{"compound": "YScGe2", "space_group": "Pmc2_1, no. 26", "method": "PBEsol", "cell volume per atom [Å³/atom]": 20.4}